Calculations on ReO₂F₃ (P2₁/c) with r²SCAN+rVV10 and r²SCAN yield a frequency of the most intense IR-active phonon of 1028 cm-1, an integrated IR intensity (strongest peak) of 271 km/mol, a ΣI_IR of 1556 km/mol and a highest polar LO phonon frequency of 1080 cm-1.
Calculations on Rb₄CaBr₆ (R-3c) with r²SCAN+rVV10 and r²SCAN yield a frequency of the most intense IR-active phonon of 199 cm-1, an integrated IR intensity (strongest peak) of 206 km/mol, a ΣI_IR of 834 km/mol and a highest polar LO phonon frequency of 224 cm-1.